1. alpha-Ga2O3 (R-3c), Ni on Ga's site: DD-RSH-CAM nearest-neighbour distance d$_{NN}$ of Ni (neighbour: O), charge +3 1.92 Å, magnitude of the Ni displacement from its lattice site for defect charge +3 0.29 Å, nearest-neighbour distance d$_{NN}$ of Ni (neighbour: O), charge +2 1.90 Å, magnitude of the Ni displacement from its lattice site for defect charge +2 0.23 Å, nearest-neighbour distance d$_{NN}$ of Ni (neighbour: O), charge 0 1.93 Å, magnitude of the Ni displacement from its lattice site for defect charge 0 0.04 Å
2. B1 magnesium oxide, Ni$_{i}$ defect: HSE06 nearest-neighbour distance d$_{NN}$ of Ni (neighbour: O), charge +3 1.78 Å, nearest-neighbour distance d$_{NN}$ of Ni (neighbour: O), charge +2 1.76 Å, nearest-neighbour distance d$_{NN}$ of Ni (neighbour: O), charge +1 1.79 Å, nearest-neighbour distance d$_{NN}$ of Ni (neighbour: O), charge 0 1.80 Å
3. monoclinic hafnium oxide, Ni$_{Hf}$ defect: DD-RSH-CAM nearest-neighbour distance d$_{NN}$ of Ni (neighbour: O), charge +2 1.91 Å, magnitude of the Ni displacement from its lattice site for defect charge +2 0.44 Å, nearest-neighbour distance d$_{NN}$ of Ni (neighbour: O), charge +1 1.86 Å, magnitude of the Ni displacement from its lattice site for defect charge +1 0.46 Å, nearest-neighbour distance d$_{NN}$ of Ni (neighbour: O), charge 0 1.91 Å, magnitude of the Ni displacement from its lattice site for defect charge 0 0.31 Å
4. ferroelectric orthorhombic zirconia, Ni$_{i}$ defect: r2SCAN nearest-neighbour distance d$_{NN}$ of Ni (neighbour: O), charge +4 1.83 Å, nearest-neighbour distance d$_{NN}$ of Ni (neighbour: O), charge +3 1.82 Å, nearest-neighbour distance d$_{NN}$ of Ni (neighbour: O), charge +2 1.91 Å, nearest-neighbour distance d$_{NN}$ of Ni (neighbour: O), charge -2 1.99 Å